Calculated properties

formula, space group, case, functional, remark, highest phonon wavenumber at q = 0 (without LO–TO splitting) [cm-1]
CaZnSn, P6_3mc, at 0.5 GPa, DFT (PBEsol), without LO-TO splitting, 226